Simulation summary

BiCa4Sb3Se8F4 in I4mm / SevenNet-l3i5+D3(BJ) (machine-learned potential) / energy of formation: -1.74 eV/atom
AlGaBaTe4 in P4/nbm / GGA-PBEsol (remark: doubtful) / mean electronic relative permittivity: 8.387 / long-wavelength refractive index (mean over directions): 2.896
Al6Cu2IrRu3 in P4mm, neutral Cu on the Ir site (CuIr), 48-atom supercell / vdW-DF2 / density of states within about 0.4 eV of the Fermi level: 0.444 states/eV per atom
CrLiSe2 in R-3m, (11-20) surface plane, 14.6 Å slab / r²SCAN / ionization energy: 5.08 eV
rock-salt KBr in Fm-3m, (001) surface, 19.7 Å film / r²SCAN / surface energy: 0.13 J/m2
IrAl7Pd8 in P1, distant dopant pair / HSE06 (remark: doubtful: it includes the strain energy of another functional's geometry) / interaction energy of the pair (negative for attraction): -0.466 eV
Zn2SeTe in Cm / HSE06 / calculated widest gap near the Fermi level: 2.078 eV / calculated gap between filled and empty levels: 2.078 eV; vs expt.: ZnSe0.5Te0.5 (alloy, F-43m): band gap = 2.12 eV
Ga2In5Sb7 in F222, Hg substituting for In (HgIn) (site 3 of 3), on 1 of 15 sublattice sites / GGA-PBEsol / density of states within about 0.4 eV of the Fermi level: 0.418 states/eV per atom
Ti2TlInSn2 in Pm / r²SCAN / volume: 21.2 Å³/atom
ThNiPb in F-43m, (110) surface, 13.9 Å film / HSEsol+SOC / calculated smallest direct gap: 0.250 eV
NbTi4CN4 in R3m, neutral Nb vacancy (VNb), 40-atom supercell / r²SCAN+SOC / density of states within about 0.4 eV of the Fermi level: 0.335 states/eV per atom
RhRuHf2 in Fm-3m, Pd substituting for Rh (PdRh), on 1 of 8 sublattice sites / GGA-PBEsol / substitution energy: 0.50 eV
BiNb5 in C2/m, Sb substituting for Bi (SbBi), on 1 of 4 sublattice sites / HSE12s / density of states within about 0.4 eV of the Fermi level: 0.609 states/eV per atom
AlIn2N3 in Cm, neutral interstitial Cu (Cu_i), vs. pure elements, 36 atoms/cell / LDA (remark: doubtful: it includes the strain energy of another functional's geometry) / defect formation energy: 3.45 eV
VB3 in C2/m / MACE-MPA-0 (machine-learned potential) / volume: 7.9 Å³/atom
CsBF4 in Pnma / HISS / calculated band gap: 10.95 eV